At the PBE level, Ca2TiSnO6 [P4/mmm] shows a V/N of 12.6 A^3/atom.
According to PBEsol, SnSi₅C₆ [C2] has a V/N of 11.2 A^3/atom.